Calculated properties

crystal, space group, case, method, result
Bi4SOSe2Cl4, Cm, -, HSE06+D3(BJ), calculated energy band gap 2.1 eV
SbSO, I4/mmm, -, SOGGA, calculated energy band gap 0.0 eV
WFeCoSi, F-43m, keeping the NbFeCoSi lattice, DFT-PBEsol, net spin moment 0.6 μ_B/atom
Zr4AuSnC2, P-6m2, -, MACE-MPA-0 (machine-learned potential), elastic constant C44 59.37 GPa; Hill-averaged Poisson ratio 0.301; longitudinal sound speed in the polycrystalline material 5.357 km s⁻¹; polycrystalline transverse sound velocity 2.856 km s⁻¹; θ_D from the mean sound velocity 364.9 K